Within transition-state theory on rev-vdW-DF2//r2SCAN+rVV10, the reaction H2S(g) → SH* + H* (dissociative adsorption; SH goes to the In atom and H to the P atom) at two top atoms that surface each other across a trough (bare In and bare P) on bare (110) face of InP (cell area 1.47 nm²) (remark: r2SCAN+rVV10 missed its lab check on barriers) is found to have a log10 of the rate constant of crossing the barrier in s⁻¹ (from the adsorbed state, 400 °C) of 11.8, a log10 of the rate constant of crossing the barrier in s⁻¹ (from the adsorbed state, 550 °C) of 12.0 and a log10 of the rate constant of crossing the barrier in s⁻¹ (from the adsorbed state, 700 °C) of 12.1.

the elementary step CHNH* + * → HCN* + H* on tetragonal WSi₂(112) with Si termination was studied in rev-vdW-DF2, where its N-H distance in the transition state (breaking bond) equals 1.47 Å, its magnitude of the transition state's imaginary frequency (rigid slab) equals 1290 cm-1, its net Bader charge on the adsorbate in the transition state equals -1.38 e and its zero-point correction to the forward barrier equals -0.19 eV.